{"formula": "near-interface Ge dangling bond with three Ge back-bonds at GeO2/Ge(111)", "case": "Ge side of interface 1, d = 1.0 Å", "xc": "r2SCAN meta-GGA", "remark": "one site in one model; shallow levels aren't counted", "stable charge state throughout the Ge band gap [e]": -1}